## wurtzite AlN (P63mc), Na on Al's site, charge +1, spin 3/2, about C3v symmetry, nucleus: Al with 4 N at 1.87 to 1.91 Å, 1.91 Å from the atom with the most spin, mean of 3 alike
DD-PBE0 on HSE06 geometries results
remark: the isotropic part lacks core polarization
isotropic component of the aluminum-27 hyperfine interaction: -7.81 MHz
axial part b of the aluminum-27 hyperfine interaction (A∥ = A_iso + 2b): 0.40 MHz